Q: What does ωB97M-V//ωB97X-D3(BJ) give for gaseous GaH2(CO) (name: carbonyldihydridogallium) (remark: not checked against measurements)?
A: The adiabatic EA is 1.14 eV.

Task: estimate the B3LYP-D4/C-PCM result for the third intermediate in the aqueous cleavage of the Si-N bond of Si(SiH3)(NH2)2-NHSiH3 (a cluster model of silicon-rich nitride) by HF (3 further explicit waters, etchant at 1 mol/L, associative path; at this point: adduct).
Answer: Si–N(leaving group) distance 1.816 Å

Q: What does ωB97M-V/SMD//B3LYP-D4 with 12 explicit outer waters give for the ionization of [WO(C2O4)(OH)2(H2O)] in water to its conjugate base [WO2(C2O4)(OH)(H2O)]⁻ and H⁺ (ligand, in any protonation state: oxalate) (remark: this method missed its lab check; the method's mean absolute error on like measurements is 1.6 log units; a species often fell apart among outer waters; a structure keeps a stray imaginary mode)?
A: The −log₁₀ K_a (T = 25 °C) is -3.0 and the standard reaction free energy ΔG° at 25 °C is -16.9 kJ/mol.

Q: What does transition-state theory on rev-vdW-DF2//r2SCAN+rVV10 give for the reaction N-WCl4* + NH3 → N-WCl3(NH2)* + HCl (co-reactant's ligand exchange; following N-H* + WCl5 → N-WCl4* + HCl; the grafted W is bonded to one N of the surface; one surface proton has also moved) on β-Si3N4(0001) bearing 6.0 NH2 groups and 6.0 NH groups per nm² (1.50 nm² cell) (remark: r2SCAN+rVV10 missed its lab check on barriers; the products lie above the transition state)?
A: The log10 of the rate constant in s⁻¹ from the adsorbed state at 300 °C is 2.7 and the log10 of the rate constant in s⁻¹ from the adsorbed state at 400 °C is 4.1.

Q: What does transition-state theory on r2SCAN+rVV10 give for the reaction Hf(OiPr)4 → C12H27HfO4* + H* (by C-H scission; Hf(OiPr)4 = tetraisopropoxohafnium) at a full inhibitor layer of bis(dimethylamino)dimethylsilane (bound by SiMe2(NMe2)2 → SiC4H12N* + C2H6N*; 1.3 per nm²) on bare (110) face of tungsten (1.48 nm² cell, gas at 10 Pa) (remark: not checked against measurements; an unconfirmed saddle; assumes that the H is carried off; the inhibitors move aside, over an unknown barrier; with estimated vibrations)?
A: The log10 of the net rate per site in s⁻¹ at 150 °C, ignoring competing reactions is -10.0, the log10 of the net rate per site in s⁻¹ at 250 °C, ignoring competing reactions is -9.3 and the log10 of the net rate per site in s⁻¹ at 350 °C, ignoring competing reactions is -8.8.

Q: What does r2SCAN ΔSCF give for a Ti atom (bonded to 1 O at 2.00 Å and 5 N at 2.03 to 2.22 Å; in the electrode's outer plane) in a stack of monoclinic HfO2(010) between TiN(001) electrodes with 3.7 more O per nm² (remark: atoms' shifts narrowly missed their lab check; one small model of the interface)?
A: The Ti 2p3/2 binding energy relative to the Fermi level, calibrated to one measured line is 455.72 eV and the Ti 2p core-level shift (CLS) with respect to the mean line inside the electrode is 0.75 eV.

Q: What does scalar-relativistic MP2 give for a two-atom system of uncharged Ru and Ag in free space (lowest electronic state found, classical scattering by the repulsive part of the potential, by centre-of-mass energy) (remark: not checked against measurements)?
A: The momentum transfer cross-section σ_mt at a collision energy of 100 eV is 4.84 Å², the momentum transfer cross-section σ_mt at a collision energy of 300 eV is 3.13 Å² and the momentum transfer cross-section σ_mt at a collision energy of 1000 eV is 1.82 Å².

Q: What does r2SCAN+rVV10//rev-vdW-DF2 give for SiH2Br2 on Si-terminated tetragonal WSi2(112) (remark: the same calculation in rev-vdW-DF2 missed its lab check on binding energies)?
A: The harmonic-oscillator adsorption free energy at 10 Pa, 200 °C is 0.75 eV, the harmonic-oscillator adsorption free energy at 10 Pa, 300 °C is 0.99 eV and the harmonic-oscillator adsorption free energy at 10 Pa, 400 °C is 1.23 eV.